DFT results

Q: What does r2SCAN meta-GGA give for MgWS4 (P2/c) (-4.5% biaxial strain in the (100) plane, other dimensions held)?
A: The mean distance to the nearest neighbour is 2.286 Å, the shortest distance from W to its first shell of neighbours is 2.206 Å and the longest distance from W to its first shell of neighbours is 2.509 Å.